| Crystal | System | Functional | Remark | Result |
|---|---|---|---|---|
| NO on hydroxylated monoclinic HfO$_2$($\bar{1}$11) with 2.3 terminal and 2.3 bridging OH per nm² | non-dissociative adsorption, θ = 0.76 nm⁻² | r²SCAN+rVV10 | - | surface deformation energy 0.04 eV; adsorbate deformation energy 0.00 eV; interaction energy of the deformed adsorbate and surface -0.62 eV; non-local van der Waals contribution to the adsorption energy -0.15 eV; change in zero-point vibrational energy on adsorption 0.04 eV; highest harmonic vibrational frequency of the adsorbate 1948 1/cm |
| NH$_3$ adsorbed on GaN(10$\bar{1}$0), with one F on each top Ga and one H on each top N | non-dissociative adsorption, θ = 1.01 nm⁻² | r²SCAN+rVV10 | - | surface deformation energy 0.13 eV; adsorbate deformation energy 0.00 eV; interaction energy of the deformed adsorbate and surface -0.84 eV; non-local van der Waals contribution to the adsorption energy -0.12 eV; change in zero-point vibrational energy on adsorption 0.08 eV; highest harmonic vibrational frequency of the adsorbate 3577 1/cm |
| PH$_3$/Al(111), clean surface | non-dissociative adsorption, θ = 0.91 nm⁻² | r²SCAN+rVV10 | - | surface deformation energy 0.02 eV; adsorbate deformation energy 0.05 eV; interaction energy of the deformed adsorbate and surface -0.52 eV; non-local van der Waals contribution to the adsorption energy -0.15 eV; change in zero-point vibrational energy on adsorption 0.06 eV; highest harmonic vibrational frequency of the adsorbate 2411 1/cm |
| InMe3 adsorbed on bare cubic TaN(100), distorted | coverage 0.65 per nm², intact | r²SCAN+rVV10 | the thin slab distorts; the surface is metastable, as it has a lower form; at best metastable, as a reacted form is lower in r2SCAN+rVV10 | surface deformation energy 0.26 eV; adsorbate deformation energy 0.64 eV; interaction energy of the deformed adsorbate and surface -2.57 eV; non-local van der Waals contribution to the adsorption energy -0.63 eV |
| NiCp2 adsorbed on hydroxylated monoclinic ZrO2(-111), with 4.5 bridging OH per nm² | non-dissociative adsorption, θ = 0.75 nm⁻² | r²SCAN+rVV10 | - | surface deformation energy 0.08 eV; adsorbate deformation energy 0.02 eV; interaction energy of the deformed adsorbate and surface -0.99 eV; non-local van der Waals contribution to the adsorption energy -0.47 eV |
| amorphous Si$_3$N$_4$ with 4.3 NH$_2$ and 4.3 NH per nm², with adsorbed CF$_3$COOH | non-dissociative adsorption, θ = 0.86 nm⁻² | r²SCAN+rVV10 | one small patch, and a learned potential made the glass; the surface is metastable, as it has a lower form; at best metastable, as a reacted form is lower in r2SCAN+rVV10 | surface deformation energy 0.16 eV; adsorbate deformation energy 0.28 eV; interaction energy of the deformed adsorbate and surface -1.48 eV; non-local van der Waals contribution to the adsorption energy -0.25 eV |
| Hf(OiPr)4 adsorbed on 4H-SiC(0001), with one OH on each top Si atom | coverage 0.56 per nm², intact | r²SCAN+rVV10 | an idealized termination | surface deformation energy 1.18 eV; adsorbate deformation energy 1.58 eV; interaction energy of the deformed adsorbate and surface -4.11 eV; non-local van der Waals contribution to the adsorption energy -1.06 eV |
| atomic F adsorbed on α-cristobalite SiO2(101) with 4.9 OCH3 per nm² | θ = 0.61 nm⁻² | r²SCAN+rVV10 | distant slab atoms move, so it may depend on the cell's size; at best metastable, as a reacted form is lower in r2SCAN+rVV10 | surface deformation energy 3.20 eV; interaction energy of the deformed adsorbate and surface -4.64 eV; non-local van der Waals contribution to the adsorption energy -0.11 eV; change in zero-point vibrational energy on adsorption 0.07 eV; highest harmonic vibrational frequency of the adsorbate 721 1/cm |
| C$_2$H$_6$/Si(110):H, with each top-layer Si bonded to a single H | non-dissociative adsorption, θ = 0.80 nm⁻² | r²SCAN+rVV10 | - | surface deformation energy 0.00 eV; adsorbate deformation energy 0.00 eV; interaction energy of the deformed adsorbate and surface -0.17 eV; non-local van der Waals contribution to the adsorption energy -0.12 eV |
| Ru(EtCp)2 adsorbed on Ru(0001), with a full layer of H in fcc hollows | non-dissociative adsorption, θ = 0.99 nm⁻² | r²SCAN+rVV10 | - | surface deformation energy 0.00 eV; adsorbate deformation energy 0.01 eV; interaction energy of the deformed adsorbate and surface -0.91 eV; non-local van der Waals contribution to the adsorption energy -0.76 eV |
| Hf(OMe)4 adsorbed on amorphous Al2O3 with 7.2 OH per nm² | non-dissociative adsorption, θ = 0.90 nm⁻² | r²SCAN+rVV10 | partly dissociated, with a bond stretched by over 18%; one small patch, and a learned potential made the glass; the surface is metastable, as it has a lower form; a bond of the surface opens | surface deformation energy 4.25 eV; adsorbate deformation energy 3.70 eV; interaction energy of the deformed adsorbate and surface -10.91 eV; non-local van der Waals contribution to the adsorption energy -0.77 eV |
| CHF$_3$ on θ = 0.5 ML O (threefold hollows, 2×1) on Mo(110) | non-dissociative adsorption, θ = 0.89 nm⁻² | r²SCAN+rVV10 | - | surface deformation energy 0.00 eV; adsorbate deformation energy 0.01 eV; interaction energy of the deformed adsorbate and surface -0.38 eV; non-local van der Waals contribution to the adsorption energy -0.21 eV; change in zero-point vibrational energy on adsorption 0.01 eV; highest harmonic vibrational frequency of the adsorbate 3136 1/cm |
| EtOH adsorbed on bare TiN(111), ending in Ti | non-dissociative adsorption, θ = 1.08 nm⁻² | r²SCAN+rVV10 | the slab's magnetism is unchecked; the slab's magnetism is probably much exaggerated; at best metastable, as a reacted form is lower in r2SCAN+rVV10 | surface deformation energy 0.04 eV; adsorbate deformation energy 0.09 eV; interaction energy of the deformed adsorbate and surface -1.30 eV; non-local van der Waals contribution to the adsorption energy -0.29 eV |
| ethanethiol on the bare Cu$_2$O(111) surface | non-dissociative adsorption, θ = 0.81 nm⁻² | r²SCAN+rVV10 | distant slab atoms move, so it may depend on the cell's size; the surface is metastable, as it has a lower form | surface deformation energy 0.34 eV; adsorbate deformation energy 0.04 eV; interaction energy of the deformed adsorbate and surface -2.03 eV; non-local van der Waals contribution to the adsorption energy -0.29 eV |
| AlEt3 adsorbed on Ge(100)-(2×1), with one Cl on each dimer atom | coverage 0.78 per nm², intact | r²SCAN+rVV10 | at best metastable, as a reacted form is lower in r2SCAN+rVV10 | surface deformation energy 0.03 eV; adsorbate deformation energy 0.06 eV; interaction energy of the deformed adsorbate and surface -0.65 eV; non-local van der Waals contribution to the adsorption energy -0.39 eV |
| AsH$_3$ on H-terminated Si$_{0.5}$Ge$_{0.5}$(100)-(2×1), with one H per dimer atom | non-dissociative adsorption, θ = 0.82 nm⁻² | r²SCAN+rVV10 | one random arrangement of the alloy | surface deformation energy 0.00 eV; adsorbate deformation energy 0.00 eV; interaction energy of the deformed adsorbate and surface -0.20 eV; non-local van der Waals contribution to the adsorption energy -0.15 eV; change in zero-point vibrational energy on adsorption 0.02 eV; highest harmonic vibrational frequency of the adsorbate 2190 1/cm |